According to r²SCAN+rVV10, tricarbonyl(trimethylenemethane)ruthenium adsorbed on a full inhibitor layer of (dimethylamino)trimethylsilane (bound by SiMe3(NMe2) + H* → SiC3H9* + C2H7N; 2.7 per nm²), less one molecule per cell, on a-Al2O3 with an OH site density of 7.2 sites/nm² (slab cell with a surface area of 1.11 nm²) (remark: one patch of a glass that a learned potential made; the slab has a lower form) has a shortest distance from the molecule's H to the surface's Al of 2.86 Å, a height of the precursor's Ru above the undisturbed layer's top heavy atom of -0.7 Å and a net Bader charge of the adsorbed molecule of -0.01 e.